ordered SbSBr0.5Cl0.5 (space group Pmn2_1) was studied in derived from a calculation of effective masses (r2SCAN on HSE06+D3's structure, without spin-orbit coupling), where its electron DOS effective mass m*_de (limited, r2SCAN) equals 1.80 m₀.